Calculated properties

G0W0@ωB97X-D3(BJ)//ωB97X-D3(BJ) gives gaseous GaCl2(OiPr) (name: dichloro(isopropoxo)gallium) a binding energy of occupied level 1 (counted from the highest, with levels of like energy grouped) of 10.8 eV.
G0W0@ωB97X-D3(BJ)//ωB97X-D3(BJ) predicts that gaseous CH2SiMe3 (name: trimethylsilylmethyl radical) (remark: not checked against measurements) has a binding energy of occupied level 1 (counted from the highest, with levels of like energy grouped) of 9.0 eV, a binding energy of occupied level 2 (counted from the highest, with levels of like energy grouped) of 10.9 eV, a binding energy of occupied level 3 (counted from the highest, with levels of like energy grouped) of 11.2 eV, a binding energy of occupied level 4 (counted from the highest, with levels of like energy grouped) of 11.6 eV, a binding energy of occupied level 5 (counted from the highest, with levels of like energy grouped) of 13.6 eV and a binding energy of occupied level 6 (counted from the highest, with levels of like energy grouped) of 13.8 eV.
G0W0@ωB97X-D3(BJ)//ωB97X-D3(BJ) gives gaseous Rh(allyl)(CO) (name: (allyl)(carbonyl)rhodium) (remark: not checked against measurements) a binding energy of occupied level 1 (counted from the highest, with levels of like energy grouped) of 7.4 eV, a binding energy of occupied level 2 (counted from the highest, with levels of like energy grouped) of 8.0 eV, a binding energy of occupied level 3 (counted from the highest, with levels of like energy grouped) of 8.4 eV, a binding energy of occupied level 4 (counted from the highest, with levels of like energy grouped) of 8.7 eV, a binding energy of occupied level 5 (counted from the highest, with levels of like energy grouped) of 9.9 eV and a binding energy of occupied level 6 (counted from the highest, with levels of like energy grouped) of 11.5 eV.
G0W0@ωB97X-D3(BJ)//ωB97X-D3(BJ) predicts that gaseous Ni(O2CH) (name: (formato)nickel) (remark: not checked against measurements) has a binding energy of occupied level 1 (counted from the highest, with levels of like energy grouped) of 8.1 eV, a binding energy of occupied level 2 (counted from the highest, with levels of like energy grouped) of 8.7 eV, a binding energy of occupied level 3 (counted from the highest, with levels of like energy grouped) of 9.2 eV, a binding energy of occupied level 4 (counted from the highest, with levels of like energy grouped) of 9.4 eV, a binding energy of occupied level 5 (counted from the highest, with levels of like energy grouped) of 9.6 eV and a binding energy of occupied level 6 (counted from the highest, with levels of like energy grouped) of 9.6 eV.
G0W0@ωB97X-D3(BJ)//ωB97X-D3(BJ) predicts that gaseous FeH2(CO)2 (name: dicarbonyldihydridoiron) (remark: not checked against measurements) has a binding energy of occupied level 1 (counted from the highest, with levels of like energy grouped) of 8.8 eV, a binding energy of occupied level 2 (counted from the highest, with levels of like energy grouped) of 8.9 eV, a binding energy of occupied level 3 (counted from the highest, with levels of like energy grouped) of 9.9 eV, a binding energy of occupied level 4 (counted from the highest, with levels of like energy grouped) of 10.4 eV, a binding energy of occupied level 5 (counted from the highest, with levels of like energy grouped) of 10.8 eV and a binding energy of occupied level 6 (counted from the highest, with levels of like energy grouped) of 11.4 eV.
G0W0@ωB97X-D3(BJ)//ωB97X-D3(BJ) gives gaseous BMeEt (name: ethyl(methyl)boron) (remark: not checked against measurements) a binding energy of occupied level 1 (counted from the highest, with levels of like energy grouped) of 7.4 eV, a binding energy of occupied level 2 (counted from the highest, with levels of like energy grouped) of 11.5 eV, a binding energy of occupied level 3 (counted from the highest, with levels of like energy grouped) of 11.7 eV, a binding energy of occupied level 4 (counted from the highest, with levels of like energy grouped) of 12.7 eV, a binding energy of occupied level 5 (counted from the highest, with levels of like energy grouped) of 12.9 eV and a binding energy of occupied level 6 (counted from the highest, with levels of like energy grouped) of 14.1 eV.
G0W0@ωB97X-D3(BJ)//ωB97X-D3(BJ) predicts that gaseous c-C4H3F5 (name: 1,1,2,2,3-pentafluorocyclobutane) has a binding energy of occupied level 1 (counted from the highest, with levels of like energy grouped) of 12.2 eV, a binding energy of occupied level 2 (counted from the highest, with levels of like energy grouped) of 13.3 eV, a binding energy of occupied level 3 (counted from the highest, with levels of like energy grouped) of 15.0 eV, a binding energy of occupied level 4 (counted from the highest, with levels of like energy grouped) of 15.5 eV, a binding energy of occupied level 5 (counted from the highest, with levels of like energy grouped) of 15.8 eV and a binding energy of occupied level 6 (counted from the highest, with levels of like energy grouped) of 16.4 eV.
G0W0@ωB97X-D3(BJ)//ωB97X-D3(BJ) predicts that gaseous (CH2SiCl2)2 (name: 1,1,3,3-tetrachloro-1,3-disilacyclobutane) has a binding energy of occupied level 1 (counted from the highest, with levels of like energy grouped) of 10.6 eV, a binding energy of occupied level 2 (counted from the highest, with levels of like energy grouped) of 11.2 eV, a binding energy of occupied level 3 (counted from the highest, with levels of like energy grouped) of 11.8 eV, a binding energy of occupied level 4 (counted from the highest, with levels of like energy grouped) of 12.1 eV, a binding energy of occupied level 5 (counted from the highest, with levels of like energy grouped) of 12.4 eV and a binding energy of occupied level 6 (counted from the highest, with levels of like energy grouped) of 12.9 eV.
G0W0@ωB97X-D3(BJ)//ωB97X-D3(BJ) gives gaseous RuH2(CO)3 (name: tricarbonyldihydridoruthenium) (remark: not checked against measurements) a binding energy of occupied level 1 (counted from the highest, with levels of like energy grouped) of 9.3 eV, a binding energy of occupied level 2 (counted from the highest, with levels of like energy grouped) of 9.6 eV, a binding energy of occupied level 3 (counted from the highest, with levels of like energy grouped) of 9.9 eV, a binding energy of occupied level 4 (counted from the highest, with levels of like energy grouped) of 10.6 eV, a binding energy of occupied level 5 (counted from the highest, with levels of like energy grouped) of 12.2 eV and a binding energy of occupied level 6 (counted from the highest, with levels of like energy grouped) of 14.6 eV.
G0W0@ωB97X-D3(BJ)//ωB97X-D3(BJ) predicts that gaseous WEtF5 (name: ethylpentafluorotungsten) (remark: not checked against measurements) has a binding energy of occupied level 1 (counted from the highest, with levels of like energy grouped) of 11.3 eV, a binding energy of occupied level 2 (counted from the highest, with levels of like energy grouped) of 13.4 eV, a binding energy of occupied level 3 (counted from the highest, with levels of like energy grouped) of 14.0 eV, a binding energy of occupied level 4 (counted from the highest, with levels of like energy grouped) of 14.6 eV, a binding energy of occupied level 5 (counted from the highest, with levels of like energy grouped) of 14.7 eV and a binding energy of occupied level 6 (counted from the highest, with levels of like energy grouped) of 15.0 eV.
G0W0@ωB97X-D3(BJ)//ωB97X-D3(BJ) gives gaseous CH3I (name: iodomethane) a binding energy of occupied level 1 (counted from the highest, with levels of like energy grouped) of 9.7 eV, a binding energy of occupied level 2 (counted from the highest, with levels of like energy grouped) of 12.5 eV and a binding energy of occupied level 3 (counted from the highest, with levels of like energy grouped) of 15.4 eV.
G0W0@ωB97X-D3(BJ)//ωB97X-D3(BJ) predicts that gaseous ZrClBr (name: bromochlorozirconium) (remark: not checked against measurements) has a binding energy of occupied level 1 (counted from the highest, with levels of like energy grouped) of 7.6 eV, a binding energy of occupied level 2 (counted from the highest, with levels of like energy grouped) of 8.0 eV, a binding energy of occupied level 3 (counted from the highest, with levels of like energy grouped) of 11.0 eV, a binding energy of occupied level 4 (counted from the highest, with levels of like energy grouped) of 11.5 eV, a binding energy of occupied level 5 (counted from the highest, with levels of like energy grouped) of 12.1 eV and a binding energy of occupied level 6 (counted from the highest, with levels of like energy grouped) of 13.1 eV.
G0W0@ωB97X-D3(BJ)//ωB97X-D3(BJ) predicts that gaseous MoSCl (name: chlorosulfidomolybdenum) (remark: not checked against measurements) has a binding energy of occupied level 1 (counted from the highest, with levels of like energy grouped) of 8.7 eV, a binding energy of occupied level 2 (counted from the highest, with levels of like energy grouped) of 9.7 eV, a binding energy of occupied level 3 (counted from the highest, with levels of like energy grouped) of 10.5 eV, a binding energy of occupied level 4 (counted from the highest, with levels of like energy grouped) of 10.8 eV, a binding energy of occupied level 5 (counted from the highest, with levels of like energy grouped) of 10.8 eV and a binding energy of occupied level 6 (counted from the highest, with levels of like energy grouped) of 11.0 eV.
G0W0@ωB97X-D3(BJ)//ωB97X-D3(BJ) predicts that gaseous CuCp(PH3) (name: (cyclopentadienyl)(phosphine)copper) (remark: not checked against measurements) has a binding energy of occupied level 1 (counted from the highest, with levels of like energy grouped) of 7.4 eV, a binding energy of occupied level 2 (counted from the highest, with levels of like energy grouped) of 9.2 eV, a binding energy of occupied level 3 (counted from the highest, with levels of like energy grouped) of 9.6 eV, a binding energy of occupied level 4 (counted from the highest, with levels of like energy grouped) of 10.0 eV, a binding energy of occupied level 5 (counted from the highest, with levels of like energy grouped) of 12.0 eV and a binding energy of occupied level 6 (counted from the highest, with levels of like energy grouped) of 12.4 eV.
G0W0@ωB97X-D3(BJ)//ωB97X-D3(BJ) predicts that gaseous WO2(NEt2)2 (name: bis(diethylamido)dioxotungsten) (remark: not checked against measurements) has a binding energy of occupied level 1 (counted from the highest, with levels of like energy grouped) of 8.4 eV, a binding energy of occupied level 2 (counted from the highest, with levels of like energy grouped) of 9.5 eV, a binding energy of occupied level 3 (counted from the highest, with levels of like energy grouped) of 10.3 eV, a binding energy of occupied level 4 (counted from the highest, with levels of like energy grouped) of 10.7 eV, a binding energy of occupied level 5 (counted from the highest, with levels of like energy grouped) of 11.8 eV and a binding energy of occupied level 6 (counted from the highest, with levels of like energy grouped) of 11.9 eV.
G0W0@ωB97X-D3(BJ)//ωB97X-D3(BJ) gives gaseous SnO2 (name: tin dioxide) a binding energy of occupied level 1 (counted from the highest, with levels of like energy grouped) of 11.0 eV.